the calcium zinc tantalum nitride CaZnTaN3 in Cc, no. 9 was studied in HSE, where its static permittivity equals 11.6.